Calculated properties

KIBr (C2/m)
functional: DFT-PBEsol
highest zone-centre vibration of the computed cell: 184.1 cm⁻¹
energy of mixing from KBr2 and KI2 in the C2/m structure: -39.03 meV/atom

rhombohedral Cd₃HgSb₄As₄ (R3m)
functional: PET-OMat-S (machine-learned potential)
highest zone-centre vibration of the computed cell: 177.3 cm⁻¹
energy of mixing from HgSbAs and CdSbAs in the R3m structure: 11.92 meV/atom

chalcopyrite silver gallium telluride
functional: DFT-PBEsol
highest zone-centre vibration of the computed cell: 200.0 cm⁻¹

trigonal InGa₂Al₃Se₃S₃ (P31m)
functional: HSE06+D3
highest zone-centre vibration of the computed cell: 426.3 cm⁻¹
energy of mixing from GaAlSeS and InAlSeS in the P3m1 structure: 1.267 meV/atom

monoclinic In₂ScAsS₃ (Cm)
functional: DFT-r2SCAN
highest zone-centre vibration of the computed cell: 403.3 cm⁻¹

tetragonal SrCaHgGe (I-4m2)
functional: DFT (LDA)
highest zone-centre vibration of the computed cell: 183.8 cm⁻¹

KScSTe (R3m)
functional: DFT-PBEsol
highest zone-centre vibration of the computed cell: 288.2 cm⁻¹

monoclinic Cu₂AlGaCl₈ (C2)
functional: SOGGA
highest zone-centre vibration of the computed cell: 481.9 cm⁻¹
energy of mixing from CuGaCl4 and CuAlCl4 in the I-4 structure: 0.011 meV/atom

trigonal lithium aluminum telluride (LiAlTe₂) (P3m1)
functional: DFT-HSE06
highest zone-centre vibration of the computed cell: 363.9 cm⁻¹

tetragonal TiSnO₄ (I4₁md)
functional: DFT-HSE06
highest zone-centre vibration of the computed cell: 796.1 cm⁻¹
energy of mixing from SnO2 and TiO2 in the P42/mnm structure: 42.38 meV/atom

tetragonal Mn₆FeCoNi₄ (I4/mmm)
functional: MEAM (force field)
highest zone-centre vibration of the computed cell: 301.2 cm⁻¹
energy of mixing from Mn3FeNi2 and Mn3CoNi2 in the P4/mmm structure: -2.362 meV/atom

orthorhombic tantalum pentoxide (Ta₂O₅) (Pmmn), +4.5% biaxial strain in the (001) plane, other dimensions held
functional: DFT-PBEsol
highest zone-centre vibration of the computed cell: 813.3 cm⁻¹
energy relative to the unstrained cell: 88.02 meV/atom
mean in-plane stress, positive in tension: 20.39 GPa

monoclinic RbKNa₄H₆ (C2/m)
functional: DFT-r2SCAN
highest zone-centre vibration of the computed cell: 938.1 cm⁻¹
energy of mixing from KNa2H3 and RbNa2H3 in the Immm structure: 1.570 meV/atom

orthorhombic RbLi₂Bi (Pmmn), on the lattice of CsLi2Bi
functional: SevenNet-0 (machine-learned potential)
highest zone-centre vibration of the computed cell: 351.2 cm⁻¹

monoclinic Sr₄TiSnO₈ (C2/m)
functional: DFT-r2SCAN
highest zone-centre vibration of the computed cell: 814.0 cm⁻¹

tetragonal RbP₃ (I4/mcm)
functional: r2SCAN+D3(BJ)
highest zone-centre vibration of the computed cell: 824.3 cm⁻¹